Calculated properties

Au_Pb in orthorhombic PZO (Wyckoff letter h, multiplicity 4, 8-fold coordinated by O, mean bond length 2.73 Å) was studied in r2SCAN with HSE06 band edges (remark: spin-orbit coupling matters here, and is left out; less sure for a partly filled d or f shell; the host's gap is unsure; this method missed its lab check), where its transition level above valence band (+3/+1) equals 0.49 eV, its transition level below conduction band (+3/+1) equals 3.36 eV, its transition level above valence band (+1/-1) equals 1.29 eV, its transition level below conduction band (+1/-1) equals 2.56 eV, its transition level above valence band (-1/-3) equals 2.60 eV and its transition level below conduction band (-1/-3) equals 1.26 eV. Within RPBE, HCl adsorbed at the bare (110) facet of IrO₂ (coverage 0.83 per nm², reacted: split into Cl (on Ir) and H (on O), 1 Cl-H bond opened) (remark: the same calculation in r2SCAN+rVV10 missed its lab check; the thin slab distorts) is found to have a reactive adsorption energy from the gas (negative if exothermic) of -2.09 eV. Within r2SCAN+rVV10, the removal of one surface atom as Rh(g) on N-covered Rh(100) at a coverage of 10.5 N atoms/nm², starting from the clean surface (cell area 1.15 nm²) (remark: not checked against measurements; a rebuilt layer, which a real surface needn't reach; an upper bound; r2SCAN+rVV10's magnetism here may be an artefact) is found to have a removal energy (at the easiest site found, with any ligands taken from the surface) of 6.82 eV. Within HSE06 on r2SCAN geometries, an O atom (bonded to 3 In and 1 Zn at 1.98 to 2.22 Å) in amorphous In-Ga-Zn oxide (In:Ga:Zn = 10:1:1) (defect-free, quenched sample 7) (remark: such values missed their lab check; a learned potential made the glass) is found to have a quadrupole coupling C_Q of ¹⁷O of 1.13 MHz. Within r2SCAN meta-GGA, interstitial He in Ta in P42/mnm (another low site, He next to 4 Ta, 1.88 Å from the nearest ideal Ta site) is found to have a vibrational energy ħω of He in the fixed host (lowest of three modes) of 42 meV, a vibrational energy ħω of He in the fixed host (middle of three modes) of 51 meV and a vibrational energy ħω of He in the fixed host (highest of three modes) of 59 meV. Within r2SCAN + Landauer transport, Ni-doped Σ5 (210)[001] symmetric tilt grain boundary in fcc Al (interstitial occupancy, solute areal density of 1.12×10¹⁴ cm⁻²) (remark: this method missed its lab check on pure metals' clean boundaries; may not be converged) is found to have a specific resistance added to the clean boundary's of 0.026 fΩ m², a specific resistance of 0.463 fΩ m², a mean electron reflection probability of 39.5 % and a Landauer conductance per area of 0.8543 ×10¹⁵ S/m². Within PBEsol on HSE06 geometries, the (Si_Hf + Ta_Hf) complex in monoclinic hafnia in P2₁/c, monoclinic (charge 0, spin 1/2, about C1 symmetry, nucleus: O with 1 Ta at 2.04 Å and 2 Hf at 2.10 to 2.14 Å, 2.77 Å from the atom with the most spin) is found to have an isotropic ¹⁷O hyperfine coupling a of -38.1 MHz, an axial ¹⁷O hyperfine coupling b (A∥ = a + 2b) of -3.08 MHz, a quadrupole coupling eQVzz/h of ¹⁷O of -1.39 MHz and a net spin on the atom (in its Voronoi cell) of 0.045 electrons. Within HSE06 hybrid DFT, F on O's site in amorphous InGaZnO4 (mean over 3 sites with 3 In + 1 Zn around the defect's anion) (remark: a learned potential made the glass; not checked against measurements; a lower hop is often missed; one hop doesn't show how mobile it is; the sites that gave a value needn't be typical) is found to have a lowest single-hop barrier (charge +1, F moves to another place) of 2.08 eV.